Relaxed structures from a DFT study of a neutral Pb atom on Si's site in clean Si(111)-2×2 with adatoms

They can include metastable forms and reference structures, such as a clean host or a free molecule. Learned potentials proposed many of the starting structures, and made any amorphous part.

A slab (H12PbSi122), relaxed in r2SCAN+rVV10 with the first 36 atoms held:
135
Lattice="13.3149 0 0 6.6575 11.5311 0 0 0 27.5" pbc="T T F"
H 4.438 0 6
H 11.096 0 6
H 1.11 1.922 6
H 7.767 1.922 6
H 4.438 3.844 6
H 11.096 3.844 6
H 7.767 5.766 6
H 14.425 5.766 6
H 4.438 7.687 6
H 11.096 7.687 6
H 7.767 9.609 6
H 14.425 9.609 6
Si 4.438 0 7.49
Si 11.096 0 7.49
Si 1.11 1.922 7.49
Si 7.767 1.922 7.49
Si 4.438 3.844 7.49
Si 11.096 3.844 7.49
Si 7.767 5.766 7.49
Si 14.425 5.766 7.49
Si 4.438 7.687 7.49
Si 11.096 7.687 7.49
Si 7.767 9.609 7.49
Si 14.425 9.609 7.49
Si 0 0 8.275
Si 6.657 0 8.275
Si 3.329 1.922 8.275
Si 9.986 1.922 8.275
Si 6.658 3.844 8.275
Si 13.315 3.844 8.275
Si 3.329 5.766 8.275
Si 9.986 5.766 8.275
Si 6.657 7.687 8.275
Si 13.315 7.687 8.275
Si 9.986 9.609 8.275
Si 16.644 9.609 8.275
Si 13.318 0.009 10.621
Si 3.324 1.922 10.622
Si 9.986 1.922 10.634
Si 13.318 3.835 10.621
Si 6.663 3.851 10.621
Si 3.329 5.766 10.632
Si 9.977 5.764 10.621
Si 6.66 7.684 10.622
Si 13.317 7.692 10.622
Si 9.986 9.609 10.632
Si 16.634 9.611 10.621
Si 13.321 11.524 10.621
Si 2.218 0.002 11.42
Si 8.876 0 11.428
Si 5.553 1.922 11.368
Si 12.205 1.922 11.428
Si 2.218 3.842 11.42
Si 8.877 3.844 11.428
Si 5.55 5.766 11.42
Si 12.203 5.761 11.368
Si 8.875 7.686 11.42
Si 15.533 7.689 11.42
Si 12.208 9.609 11.42
Si 18.86 9.614 11.368
Si 5.558 1.922 13.701
Si 12.2 5.757 13.701
Si 18.858 9.618 13.701
Si 2.214 0.007 13.779
Si 12.211 1.922 13.792
Si 2.214 3.836 13.779
Si 8.874 3.849 13.792
Si 5.557 5.765 13.779
Si 8.873 7.68 13.779
Si 15.53 7.695 13.779
Si 12.214 9.61 13.779
Si 15.531 11.526 13.792
Si 4.453 0.027 14.518
Si 7.747 1.922 14.549
Si 4.453 3.816 14.518
Si 11.106 3.861 14.549
Si 14.394 5.766 14.518
Si 4.454 7.714 14.518
Si 11.112 7.661 14.518
Si 7.736 9.608 14.518
Si 17.763 11.514 14.549
Si 1.111 1.922 14.602
Si 7.766 5.767 14.602
Si 14.424 9.608 14.602
Si 4.472 0.07 16.869
Si 7.702 1.923 16.915
Si 4.473 3.774 16.868
Si 11.128 3.9 16.915
Si 14.347 5.771 16.869
Si 11.139 7.623 16.868
Si 4.481 7.753 16.869
Si 7.689 9.605 16.869
Si 17.785 11.475 16.914
Si 1.11 1.923 16.974
Si 7.766 5.767 16.974
Si 14.423 9.609 16.974
Si 3.329 5.766 17.289
Si 9.986 9.609 17.289
Si 9.986 1.922 17.426
Si 0.011 -0.001 17.781
Si 3.323 1.922 17.786
Si 13.326 3.846 17.781
Si 6.651 3.854 17.781
Si 9.981 5.776 17.781
Si 6.66 7.684 17.786
Si 13.317 7.693 17.786
Si 16.639 9.6 17.781
Si 13.308 11.523 17.782
Si 16.641 5.77 19.565
Si 9.984 9.615 19.565
Si 9.983 1.927 19.75
Si 6.566 0.104 20.179
Si 3.484 1.925 20.186
Si 6.565 3.745 20.178
Si 13.271 3.975 20.179
Si 10.118 5.797 20.177
Si 13.235 7.555 20.186
Si 6.578 7.825 20.187
Si 16.776 9.585 20.178
Si 6.612 11.404 20.178
Si 8.886 0.02 20.686
Si 12.183 1.924 20.687
Si 8.884 3.83 20.687
Si 2.29 3.942 20.691
Si 5.427 5.783 20.691
Si 15.579 7.581 20.691
Si 8.922 7.801 20.691
Si 12.084 9.597 20.691
Si 8.947 11.439 20.692
Si 5.56 1.924 21.288
Si 12.197 5.756 21.288
Si 18.855 9.623 21.288
Si 16.642 5.768 21.97
Si 9.985 9.611 21.97
Pb 9.985 1.924 22.538

A slab (H12PbSi122), relaxed in r2SCAN+rVV10 with the first 36 atoms held:
135
Lattice="13.3149 0 0 6.6575 11.5311 0 0 0 27.5" pbc="T T F"
H 4.438 0 6
H 11.096 0 6
H 1.11 1.922 6
H 7.767 1.922 6
H 4.438 3.844 6
H 11.096 3.844 6
H 7.767 5.766 6
H 14.425 5.766 6
H 4.438 7.687 6
H 11.096 7.687 6
H 7.767 9.609 6
H 14.425 9.609 6
Si 4.438 0 7.49
Si 11.096 0 7.49
Si 1.11 1.922 7.49
Si 7.767 1.922 7.49
Si 4.438 3.844 7.49
Si 11.096 3.844 7.49
Si 7.767 5.766 7.49
Si 14.425 5.766 7.49
Si 4.438 7.687 7.49
Si 11.096 7.687 7.49
Si 7.767 9.609 7.49
Si 14.425 9.609 7.49
Si 0 0 8.275
Si 6.657 0 8.275
Si 3.329 1.922 8.275
Si 9.986 1.922 8.275
Si 6.658 3.844 8.275
Si 13.315 3.844 8.275
Si 3.329 5.766 8.275
Si 9.986 5.766 8.275
Si 6.657 7.687 8.275
Si 13.315 7.687 8.275
Si 9.986 9.609 8.275
Si 16.644 9.609 8.275
Si 13.319 0.009 10.622
Si 3.321 1.922 10.621
Si 9.986 1.922 10.634
Si 13.317 3.836 10.62
Si 6.663 3.851 10.621
Si 3.329 5.765 10.634
Si 9.977 5.764 10.621
Si 6.66 7.683 10.621
Si 13.319 7.694 10.621
Si 9.986 9.609 10.634
Si 16.634 9.611 10.622
Si 13.321 11.525 10.62
Si 2.219 0.001 11.424
Si 8.876 0 11.428
Si 5.55 1.922 11.363
Si 12.206 1.922 11.428
Si 8.877 3.844 11.428
Si 15.531 3.842 11.42
Si 5.552 5.766 11.423
Si 12.204 5.764 11.363
Si 8.875 7.684 11.423
Si 15.533 7.689 11.424
Si 12.209 9.611 11.42
Si 18.861 9.612 11.365
Si 5.553 1.923 13.694
Si 12.202 5.761 13.693
Si 18.859 9.615 13.696
Si 2.216 0.007 13.785
Si 12.21 1.922 13.79
Si 8.874 3.847 13.791
Si 15.524 3.835 13.78
Si 5.559 5.765 13.784
Si 8.872 7.678 13.784
Si 15.53 7.693 13.785
Si 12.218 9.613 13.78
Si 15.532 11.527 13.791
Si 4.457 0.029 14.524
Si 7.738 1.922 14.542
Si 4.448 3.817 14.513
Si 11.11 3.869 14.542
Si 14.39 5.764 14.524
Si 4.456 7.713 14.521
Si 11.114 7.665 14.513
Si 7.736 9.607 14.521
Si 17.766 11.508 14.543
Si 1.108 1.92 14.607
Si 7.769 5.761 14.612
Si 14.427 9.61 14.607
Si 4.481 0.068 16.879
Si 7.685 1.923 16.9
Si 4.464 3.774 16.862
Si 11.135 3.915 16.9
Si 14.344 5.762 16.879
Si 11.143 7.63 16.862
Si 4.479 7.757 16.872
Si 7.686 9.609 16.872
Si 17.775 11.493 16.901
Si 1.105 1.915 16.981
Si 7.768 5.764 16.99
Si 14.432 9.609 16.981
Si 16.643 5.767 17.293
Si 9.985 9.61 17.293
Si 9.966 1.956 17.388
Si 3.32 1.918 17.789
Si 6.639 3.847 17.781
Si 13.322 3.835 17.8
Si 9.992 5.784 17.781
Si 6.661 7.682 17.787
Si 13.322 7.693 17.788
Si 16.647 9.609 17.793
Si 6.656 11.528 17.793
Si 13.319 11.521 17.8
Si 10.1 1.724 19.649
Si 16.586 5.766 19.57
Si 10.015 9.66 19.57
Si 6.613 0.113 20.2
Si 3.449 1.909 20.191
Si 6.348 3.702 20.151
Si 13.239 3.938 20.2
Si 10.264 5.963 20.151
Si 13.266 7.577 20.191
Si 6.595 7.796 20.185
Si 16.816 9.543 20.189
Si 6.629 11.348 20.189
Si 12.175 1.835 20.722
Si 15.58 3.926 20.7
Si 5.373 5.778 20.697
Si 15.585 7.584 20.702
Si 8.953 7.845 20.697
Si 12.111 9.611 20.7
Si 8.941 11.435 20.702
Si 15.624 11.513 20.722
Pb 8.861 3.871 21.032
Si 5.501 1.877 21.324
Si 12.267 5.784 21.324
Si 5.566 9.578 21.317
Si 16.613 5.759 21.977
Si 10.007 9.632 21.977
Si 10.111 1.706 22.069

A slab (H12PbSi122), relaxed in r2SCAN+rVV10 with the first 36 atoms held:
135
Lattice="13.3149 0 0 6.6575 11.5311 0 0 0 27.5" pbc="T T F"
H 4.438 0 6
H 11.096 0 6
H 1.11 1.922 6
H 7.767 1.922 6
H 4.438 3.844 6
H 11.096 3.844 6
H 7.767 5.766 6
H 14.425 5.766 6
H 4.438 7.687 6
H 11.096 7.687 6
H 7.767 9.609 6
H 14.425 9.609 6
Si 4.438 0 7.49
Si 11.096 0 7.49
Si 1.11 1.922 7.49
Si 7.767 1.922 7.49
Si 4.438 3.844 7.49
Si 11.096 3.844 7.49
Si 7.767 5.766 7.49
Si 14.425 5.766 7.49
Si 4.438 7.687 7.49
Si 11.096 7.687 7.49
Si 7.767 9.609 7.49
Si 14.425 9.609 7.49
Si 0 0 8.275
Si 6.657 0 8.275
Si 3.329 1.922 8.275
Si 9.986 1.922 8.275
Si 6.658 3.844 8.275
Si 13.315 3.844 8.275
Si 3.329 5.766 8.275
Si 9.986 5.766 8.275
Si 6.657 7.687 8.275
Si 13.315 7.687 8.275
Si 9.986 9.609 8.275
Si 16.644 9.609 8.275
Si 0.005 0.008 10.621
Si 3.32 1.922 10.621
Si 9.986 1.922 10.635
Si 13.32 3.837 10.621
Si 6.661 3.851 10.621
Si 3.329 5.766 10.635
Si 9.977 5.765 10.621
Si 6.661 7.68 10.621
Si 13.319 7.696 10.621
Si 9.986 9.609 10.635
Si 16.635 9.61 10.621
Si 13.319 11.524 10.621
Si 2.219 0.002 11.425
Si 8.875 -0.001 11.425
Si 5.548 1.922 11.362
Si 12.208 1.922 11.425
Si 2.219 3.842 11.425
Si 8.875 3.845 11.425
Si 5.55 5.765 11.425
Si 12.205 5.766 11.36
Si 8.875 7.685 11.425
Si 15.533 7.69 11.424
Si 5.548 9.609 11.36
Si 12.207 9.61 11.425
Si 5.548 1.922 13.692
Si 12.205 5.766 13.689
Si 5.548 9.609 13.689
Si 2.216 0.008 13.787
Si 12.214 1.922 13.787
Si 2.216 3.836 13.787
Si 8.871 3.851 13.787
Si 5.556 5.765 13.787
Si 8.872 7.68 13.787
Si 15.53 7.695 13.786
Si 12.214 9.611 13.787
Si 15.528 11.524 13.787
Si 4.455 0.029 14.531
Si 7.734 1.922 14.531
Si 4.455 3.815 14.53
Si 11.111 3.872 14.524
Si 14.393 5.765 14.524
Si 4.455 7.715 14.524
Si 11.112 7.66 14.524
Si 7.735 9.61 14.524
Si 17.769 11.503 14.524
Si 1.11 1.922 14.612
Si 7.767 5.766 14.612
Si 14.425 9.609 14.612
Si 4.478 0.07 16.886
Si 7.687 1.922 16.886
Si 4.478 3.774 16.886
Si 11.133 3.914 16.877
Si 14.344 5.765 16.877
Si 11.137 7.619 16.877
Si 4.479 7.756 16.877
Si 7.687 9.612 16.877
Si 17.792 11.461 16.877
Si 1.109 1.923 16.988
Si 7.766 5.766 16.988
Si 14.424 9.61 16.988
Si 9.987 1.921 17.298
Si 3.328 5.766 17.298
Si 9.986 9.608 17.298
Si 13.314 0.003 17.795
Si 3.325 1.922 17.802
Si 6.659 3.847 17.802
Si 13.314 3.842 17.795
Si 9.984 5.768 17.795
Si 6.659 7.688 17.795
Si 13.317 7.688 17.795
Si 16.642 9.608 17.795
Si 13.316 11.528 17.802
Si 9.989 1.928 19.573
Si 16.638 5.776 19.573
Si 9.981 9.611 19.573
Si 6.633 0.042 20.195
Si 3.376 1.926 20.194
Si 6.631 3.805 20.194
Si 13.209 3.986 20.196
Si 10.159 5.79 20.196
Si 13.244 7.529 20.196
Si 6.588 7.85 20.196
Si 16.817 9.592 20.196
Si 19.865 11.394 20.196
Si 8.961 0.07 20.683
Si 12.092 1.924 20.708
Si 8.959 3.781 20.683
Si 15.549 3.954 20.683
Si 5.446 5.808 20.683
Si 15.588 7.595 20.709
Si 8.932 7.787 20.708
Si 12.103 9.571 20.683
Si 8.89 11.428 20.683
Si 12.204 5.767 21.336
Si 18.862 9.611 21.336
Pb 5.547 1.923 21.801
Si 9.983 1.924 21.974
Si 3.328 5.766 21.974
Si 9.986 9.613 21.974

A slab (H12PbSi122), relaxed in r2SCAN+rVV10 with the first 36 atoms held:
135
Lattice="13.3149 0 0 6.6575 11.5311 0 0 0 27.5" pbc="T T F"
H 4.438 0 6
H 11.096 0 6
H 1.11 1.922 6
H 7.767 1.922 6
H 4.438 3.844 6
H 11.096 3.844 6
H 7.767 5.766 6
H 14.425 5.766 6
H 4.438 7.687 6
H 11.096 7.687 6
H 7.767 9.609 6
H 14.425 9.609 6
Si 4.438 0 7.49
Si 11.096 0 7.49
Si 1.11 1.922 7.49
Si 7.767 1.922 7.49
Si 4.438 3.844 7.49
Si 11.096 3.844 7.49
Si 7.767 5.766 7.49
Si 14.425 5.766 7.49
Si 4.438 7.687 7.49
Si 11.096 7.687 7.49
Si 7.767 9.609 7.49
Si 14.425 9.609 7.49
Si 0 0 8.275
Si 6.657 0 8.275
Si 3.329 1.922 8.275
Si 9.986 1.922 8.275
Si 6.658 3.844 8.275
Si 13.315 3.844 8.275
Si 3.329 5.766 8.275
Si 9.986 5.766 8.275
Si 6.657 7.687 8.275
Si 13.315 7.687 8.275
Si 9.986 9.609 8.275
Si 16.644 9.609 8.275
Si 0.006 0.006 10.622
Si 3.312 1.922 10.618
Si 9.986 1.922 10.635
Si 13.321 3.838 10.621
Si 6.66 3.852 10.621
Si 3.329 5.766 10.636
Si 9.978 5.768 10.621
Si 6.665 7.674 10.618
Si 13.323 7.702 10.618
Si 9.986 9.609 10.636
Si 16.635 9.607 10.622
Si 13.317 11.523 10.621
Si 5.539 1.922 11.349
Si 12.21 5.774 11.349
Si 5.552 9.602 11.349
Si 2.219 0.001 11.431
Si 12.208 1.922 11.424
Si 2.218 3.843 11.431
Si 8.875 3.846 11.424
Si 5.549 5.766 11.431
Si 8.876 7.687 11.431
Si 15.534 7.688 11.431
Si 12.206 9.61 11.431
Si 15.532 11.529 11.424
Si 5.525 1.922 13.674
Si 12.217 5.786 13.674
Si 5.559 9.589 13.674
Si 2.215 0.006 13.796
Si 12.217 1.922 13.787
Si 2.215 3.838 13.796
Si 8.871 3.854 13.786
Si 5.555 5.765 13.796
Si 8.873 7.681 13.796
Si 15.531 7.694 13.796
Si 12.212 9.61 13.796
Si 15.528 11.521 13.787
Si 4.455 0.028 14.54
Si 7.707 1.922 14.497
Si 4.455 3.816 14.54
Si 11.126 3.896 14.497
Si 14.392 5.765 14.54
Si 4.454 7.716 14.54
Si 11.112 7.659 14.54
Si 7.735 9.61 14.54
Si 17.783 11.479 14.497
Si 1.11 1.922 14.618
Si 7.767 5.766 14.618
Si 14.424 9.609 14.618
Si 7.653 1.922 16.848
Si 11.152 3.943 16.848
Si 17.81 11.433 16.848
Si 4.487 0.07 16.899
Si 4.487 3.775 16.899
Si 14.34 5.758 16.899
Si 11.131 7.61 16.899
Si 17.788 7.765 16.899
Si 7.682 9.618 16.899
Si 1.112 1.922 16.994
Si 9.986 1.922 16.97
Si 7.765 5.768 16.994
Si 14.423 9.608 16.994
Si 3.329 5.765 17.313
Si 9.986 9.609 17.313
Si 13.315 0.017 17.827
Si 3.327 1.922 17.811
Si 13.315 3.827 17.827
Si 6.672 3.853 17.827
Si 9.971 5.758 17.827
Si 6.658 7.686 17.811
Si 13.316 7.689 17.811
Si 16.629 9.618 17.827
Si 13.329 11.523 17.827
Pb 9.983 1.929 19.452
Si 16.641 5.77 19.589
Si 9.984 9.614 19.589
Si 6.579 0.112 20.244
Si 3.476 1.925 20.214
Si 6.577 3.736 20.244
Si 13.257 3.968 20.245
Si 10.12 5.781 20.244
Si 13.239 7.562 20.214
Si 6.583 7.817 20.214
Si 16.778 9.599 20.245
Si 6.599 11.41 20.245
Si 2.286 3.946 20.72
Si 5.426 5.776 20.72
Si 15.585 7.582 20.721
Si 8.929 7.798 20.72
Si 12.084 9.603 20.72
Si 8.942 11.434 20.721
Si 12.21 1.923 20.909
Si 8.871 3.853 20.911
Si 15.531 11.528 20.908
Si 5.541 1.923 21.337
Si 12.207 5.772 21.337
Si 5.55 9.605 21.338
Si 16.643 5.767 21.992
Si 9.985 9.611 21.992
Si 9.985 1.924 22.101

A slab (H12PbSi122), relaxed in r2SCAN+rVV10 with the first 36 atoms held:
135
Lattice="13.3149 0 0 6.6575 11.5311 0 0 0 27.5" pbc="T T F"
H 4.438 0 6
H 11.096 0 6
H 1.11 1.922 6
H 7.767 1.922 6
H 4.438 3.844 6
H 11.096 3.844 6
H 7.767 5.766 6
H 14.425 5.766 6
H 4.438 7.687 6
H 11.096 7.687 6
H 7.767 9.609 6
H 14.425 9.609 6
Si 4.438 0 7.49
Si 11.096 0 7.49
Si 1.11 1.922 7.49
Si 7.767 1.922 7.49
Si 4.438 3.844 7.49
Si 11.096 3.844 7.49
Si 7.767 5.766 7.49
Si 14.425 5.766 7.49
Si 4.438 7.687 7.49
Si 11.096 7.687 7.49
Si 7.767 9.609 7.49
Si 14.425 9.609 7.49
Si 0 0 8.275
Si 6.657 0 8.275
Si 3.329 1.922 8.275
Si 9.986 1.922 8.275
Si 6.658 3.844 8.275
Si 13.315 3.844 8.275
Si 3.329 5.766 8.275
Si 9.986 5.766 8.275
Si 6.657 7.687 8.275
Si 13.315 7.687 8.275
Si 9.986 9.609 8.275
Si 16.644 9.609 8.275
Si 0.004 0.008 10.622
Si 3.321 1.922 10.621
Si 9.987 1.922 10.635
Si 13.317 3.836 10.619
Si 6.662 3.851 10.622
Si 3.328 5.766 10.635
Si 9.978 5.765 10.62
Si 6.66 7.681 10.62
Si 13.319 7.695 10.622
Si 9.987 9.611 10.633
Si 16.636 9.607 10.619
Si 13.318 11.524 10.621
Si 2.219 0.002 11.426
Si 5.548 1.922 11.366
Si 12.208 1.922 11.427
Si 8.876 3.846 11.427
Si 15.53 3.842 11.418
Si 5.55 5.766 11.427
Si 12.206 5.765 11.363
Si 8.876 7.687 11.417
Si 15.533 7.69 11.427
Si 5.547 9.61 11.363
Si 12.207 9.61 11.426
Si 15.534 11.527 11.418
Si 5.549 1.924 13.699
Si 12.207 5.765 13.694
Si 18.862 9.61 13.694
Si 2.216 0.007 13.789
Si 12.215 1.923 13.791
Si 15.523 3.836 13.776
Si 8.874 3.852 13.79
Si 5.556 5.768 13.79
Si 8.874 7.683 13.775
Si 15.529 7.696 13.791
Si 12.213 9.61 13.789
Si 15.533 11.518 13.776
Si 4.455 0.029 14.533
Si 7.745 1.912 14.519
Si 4.441 3.82 14.519
Si 11.113 3.871 14.532
Si 14.395 5.765 14.528
Si 4.454 7.716 14.532
Si 11.109 7.659 14.523
Si 7.736 9.606 14.523
Si 17.767 11.505 14.527
Si 1.113 1.922 14.613
Si 7.772 5.774 14.607
Si 14.423 9.612 14.613
Si 4.476 0.066 16.89
Si 7.697 1.909 16.87
Si 4.462 3.777 16.87
Si 11.138 3.912 16.888
Si 14.351 5.765 16.882
Si 11.128 7.612 16.875
Si 17.79 7.759 16.887
Si 7.686 9.6 16.876
Si 17.789 11.467 16.882
Si 1.116 1.921 16.99
Si 7.774 5.778 16.981
Si 14.419 9.615 16.99
Si 9.989 1.926 17.329
Si 3.331 5.771 17.329
Si 9.983 9.604 17.301
Si 6.658 3.845 17.697
Si 6.654 0.001 17.813
Si 3.331 1.92 17.813
Si 13.323 3.84 17.798
Si 9.985 5.76 17.812
Si 6.652 7.685 17.812
Si 13.308 7.689 17.781
Si 16.636 9.615 17.797
Si 6.661 11.527 17.781
Si 10.03 1.918 19.611
Si 16.61 5.806 19.612
Si 9.96 9.573 19.577
Si 6.562 0.07 20.228
Si 3.435 1.877 20.228
Si 13.252 3.964 20.198
Si 10.188 5.783 20.216
Si 13.218 7.547 20.174
Si 6.567 7.871 20.216
Si 16.777 9.619 20.197
Si 6.579 11.38 20.175
Pb 6.534 3.636 20.388
Si 8.937 0.105 20.717
Si 12.161 1.889 20.695
Si 15.592 3.951 20.718
Si 15.524 7.637 20.695
Si 8.918 7.764 20.734
Si 12.073 9.559 20.69
Si 8.895 11.395 20.691
Si 9.133 3.737 20.842
Si 5.322 5.936 20.842
Si 12.246 5.767 21.336
Si 18.841 9.646 21.335
Si 5.366 1.61 21.553
Si 10.122 1.862 22.021
Si 16.521 5.856 22.021
Si 9.979 9.601 21.981

A slab (H12PbSi122), relaxed in r2SCAN+rVV10 with the first 36 atoms held:
135
Lattice="13.3149 0 0 6.6575 11.5311 0 0 0 27.5" pbc="T T F"
H 4.438 0 6
H 11.096 0 6
H 1.11 1.922 6
H 7.767 1.922 6
H 4.438 3.844 6
H 11.096 3.844 6
H 7.767 5.766 6
H 14.425 5.766 6
H 4.438 7.687 6
H 11.096 7.687 6
H 7.767 9.609 6
H 14.425 9.609 6
Si 4.438 0 7.49
Si 11.096 0 7.49
Si 1.11 1.922 7.49
Si 7.767 1.922 7.49
Si 4.438 3.844 7.49
Si 11.096 3.844 7.49
Si 7.767 5.766 7.49
Si 14.425 5.766 7.49
Si 4.438 7.687 7.49
Si 11.096 7.687 7.49
Si 7.767 9.609 7.49
Si 14.425 9.609 7.49
Si 0 0 8.275
Si 6.657 0 8.275
Si 3.329 1.922 8.275
Si 9.986 1.922 8.275
Si 6.658 3.844 8.275
Si 13.315 3.844 8.275
Si 3.329 5.766 8.275
Si 9.986 5.766 8.275
Si 6.657 7.687 8.275
Si 13.315 7.687 8.275
Si 9.986 9.609 8.275
Si 16.644 9.609 8.275
Si 13.318 0.008 10.622
Si 3.31 1.922 10.616
Si 9.986 1.922 10.638
Si 13.318 3.836 10.622
Si 6.662 3.851 10.622
Si 3.329 5.766 10.635
Si 9.977 5.765 10.622
Si 6.667 7.671 10.616
Si 13.324 7.704 10.616
Si 9.986 9.609 10.635
Si 16.635 9.61 10.622
Si 13.32 11.525 10.622
Si 5.535 1.922 11.343
Si 12.211 5.776 11.343
Si 5.554 9.599 11.343
Si 2.216 0 11.428
Si 8.877 0 11.436
Si 12.205 1.922 11.436
Si 8.877 3.843 11.436
Si 15.531 3.844 11.428
Si 5.549 5.763 11.428
Si 8.878 7.685 11.428
Si 15.535 7.69 11.428
Si 12.207 9.612 11.428
Si 5.522 1.922 13.664
Si 12.218 5.788 13.664
Si 5.561 9.586 13.664
Si 2.213 0.005 13.792
Si 12.214 1.922 13.804
Si 15.528 3.84 13.792
Si 8.872 3.852 13.804
Si 5.554 5.763 13.792
Si 8.875 7.681 13.792
Si 15.533 7.695 13.792
Si 12.212 9.612 13.792
Si 15.529 11.523 13.804
Si 4.451 0.029 14.535
Si 7.694 1.922 14.511
Si 4.451 3.815 14.535
Si 11.132 3.907 14.511
Si 14.393 5.769 14.535
Si 4.457 7.713 14.535
Si 11.114 7.662 14.535
Si 7.736 9.606 14.535
Si 17.79 11.468 14.51
Si 1.113 1.922 14.616
Si 7.765 5.768 14.616
Si 14.423 9.607 14.616
Si 17.915 11.25 16.85
Si 4.45 0.064 16.894
Si 7.442 1.923 16.851
Si 4.45 3.781 16.894
Si 11.257 4.126 16.851
Si 14.363 5.788 16.894
Si 11.144 7.646 16.894
Si 4.487 7.73 16.894
Si 7.705 9.588 16.894
Si 14.418 1.922 16.989
Si 7.77 5.761 16.99
Si 14.427 9.615 16.989
Pb 9.986 1.922 17.146
Si 3.328 5.766 17.313
Si 9.986 9.609 17.313
Si 3.314 1.923 17.813
Si 6.609 3.881 17.828
Si 13.369 3.867 17.828
Si 9.978 5.826 17.828
Si 6.665 7.675 17.813
Si 13.322 7.701 17.812
Si 16.636 9.551 17.828
Si 6.712 11.508 17.828
Si 13.267 11.496 17.828
Si 16.641 5.771 19.591
Si 9.983 9.615 19.591
Si 9.983 1.928 19.713
Si 6.586 0.13 20.231
Si 3.472 1.926 20.214
Si 6.584 3.718 20.231
Si 13.239 3.971 20.231
Si 10.132 5.767 20.231
Si 13.24 7.565 20.214
Si 6.585 7.814 20.215
Si 16.789 9.615 20.23
Si 19.894 11.408 20.23
Si 15.588 3.944 20.725
Si 5.435 5.767 20.726
Si 15.589 7.595 20.725
Si 8.933 7.786 20.726
Si 12.092 9.613 20.725
Si 8.929 11.438 20.725
Si 8.933 0.102 20.773
Si 12.09 1.924 20.773
Si 8.931 3.749 20.774
Si 5.539 1.923 21.34
Si 12.208 5.774 21.34
Si 5.551 9.604 21.34
Si 16.642 5.768 21.998
Si 9.985 9.612 21.998
Si 9.985 1.924 22.125

A slab (H12PbSi122), relaxed in r2SCAN+rVV10 with the first 36 atoms held:
135
Lattice="13.3149 0 0 6.6575 11.5311 0 0 0 27.5" pbc="T T F"
H 4.438 0 6
H 11.096 0 6
H 1.11 1.922 6
H 7.767 1.922 6
H 4.438 3.844 6
H 11.096 3.844 6
H 7.767 5.766 6
H 14.425 5.766 6
H 4.438 7.687 6
H 11.096 7.687 6
H 7.767 9.609 6
H 14.425 9.609 6
Si 4.438 0 7.49
Si 11.096 0 7.49
Si 1.11 1.922 7.49
Si 7.767 1.922 7.49
Si 4.438 3.844 7.49
Si 11.096 3.844 7.49
Si 7.767 5.766 7.49
Si 14.425 5.766 7.49
Si 4.438 7.687 7.49
Si 11.096 7.687 7.49
Si 7.767 9.609 7.49
Si 14.425 9.609 7.49
Si 0 0 8.275
Si 6.657 0 8.275
Si 3.329 1.922 8.275
Si 9.986 1.922 8.275
Si 6.658 3.844 8.275
Si 13.315 3.844 8.275
Si 3.329 5.766 8.275
Si 9.986 5.766 8.275
Si 6.657 7.687 8.275
Si 13.315 7.687 8.275
Si 9.986 9.609 8.275
Si 16.644 9.609 8.275
Si 0.005 0.007 10.622
Si 3.32 1.923 10.622
Si 9.986 1.921 10.635
Si 13.312 3.836 10.617
Si 6.661 3.851 10.624
Si 3.328 5.765 10.635
Si 9.977 5.766 10.621
Si 6.662 7.68 10.621
Si 13.319 7.695 10.622
Si 9.99 9.616 10.63
Si 16.638 9.603 10.617
Si 13.32 11.525 10.622
Si 2.219 0.004 11.427
Si 5.548 1.922 11.37
Si 12.206 1.921 11.428
Si 8.875 3.845 11.43
Si 15.523 3.842 11.414
Si 5.549 5.765 11.43
Si 12.204 5.766 11.365
Si 8.881 7.695 11.41
Si 15.532 7.687 11.427
Si 5.549 9.608 11.365
Si 12.209 9.611 11.427
Si 15.538 11.521 11.414
Si 5.548 1.921 13.705
Si 12.205 5.766 13.696
Si 5.548 9.609 13.696
Si 2.216 0.009 13.791
Si 12.214 1.92 13.791
Si 8.877 3.85 13.795
Si 15.515 3.837 13.77
Si 5.553 5.769 13.795
Si 8.88 7.694 13.764
Si 15.528 7.694 13.791
Si 12.214 9.612 13.791
Si 15.537 11.512 13.77
Si 4.454 0.028 14.54
Si 7.749 1.904 14.511
Si 4.432 3.819 14.51
Si 11.115 3.87 14.534
Si 14.391 5.765 14.535
Si 11.112 7.662 14.529
Si 17.766 7.717 14.534
Si 7.737 9.611 14.529
Si 17.77 11.502 14.535
Si 1.109 1.922 14.615
Si 7.779 5.786 14.582
Si 14.425 9.609 14.615
Si 7.778 1.77 16.845
Si 4.299 3.777 16.845
Si 4.482 0.077 16.898
Si 11.131 3.912 16.889
Si 14.311 5.774 16.893
Si 7.868 5.941 16.93
Si 11.157 7.641 16.885
Si 4.479 7.752 16.889
Si 7.696 9.641 16.886
Si 17.816 11.437 16.892
Si 14.399 1.915 16.993
Si 14.43 9.584 16.993
Si 10.04 1.891 17.334
Si 16.59 5.797 17.334
Si 9.991 9.618 17.312
Si 0.004 0.003 17.802
Si 3.282 1.905 17.821
Si 13.309 3.838 17.805
Si 10.023 5.795 17.807
Si 6.664 7.735 17.807
Si 13.314 7.693 17.802
Si 16.641 9.602 17.804
Si 13.323 11.482 17.82
Pb 6.671 3.87 17.931
Si 9.925 1.92 19.615
Si 3.35 5.717 19.616
Si 9.972 9.594 19.59
Si 6.583 0.107 20.236
Si 3.456 1.914 20.236
Si 13.227 3.957 20.205
Si 10.119 5.757 20.216
Si 13.229 7.542 20.197
Si 6.579 7.799 20.216
Si 16.783 9.593 20.203
Si 19.884 11.387 20.197
Si 6.566 3.693 20.582
Si 8.932 0.077 20.739
Si 12.089 1.903 20.714
Si 15.57 3.932 20.739
Si 15.572 7.581 20.715
Si 8.923 7.772 20.725
Si 12.084 9.589 20.719
Si 8.915 11.42 20.719
Si 8.942 3.734 20.819
Si 5.414 5.77 20.82
Si 12.197 5.752 21.33
Si 18.852 9.597 21.33
Si 5.48 1.807 21.445
Si 10.046 1.883 22.031
Si 16.576 5.801 22.032
Si 9.978 9.599 21.998
